crystal  case  functional  remark  result
dried amorphous SiO2, with strained, exposed Si and 1.4 free OH per nm²  C atom (bonded to O and 2 C; one of 2 alike) of intact adsorbed acetylacetone (enol), coverage 0.69 per nm²  r2SCAN ΔSCF on r2SCAN+rVV10 geometries  not checked against measurements; one small patch, and a learned potential made the glass; the surface is metastable, as it has a lower form; at best metastable, as a reacted form is lower; less sure, as electrons probably drifted into a level that the hole pulls down  core-level C 1s binding-energy shift (relative to C bonded to O and 2 C in gaseous Hacac, C-O 1.25 Å, C-C 1.43 to 1.50 Å) 0.96 eV; final-state (screening) part of the C 1s shift (relative to C bonded to O and 2 C in gaseous Hacac, C-O 1.25 Å, C-C 1.43 to 1.50 Å) -1.02 eV
bare monoclinic HfO2(-111)  C atom (in C9H21O3Ti; bonded to H, O and 2 C; one of 3 alike) of the adsorbed product of the step Ti(OiPr)4 → Ti(OiPr)3* + OiPr*, coverage 0.76 per nm²  PBEsol ΔSCF on r2SCAN+rVV10 geometries  not checked against measurements; the product may have lower forms  core-level C 1s binding-energy shift (relative to C bonded to H, O and 2 C in gaseous Ti(OiPr)4) -0.01 eV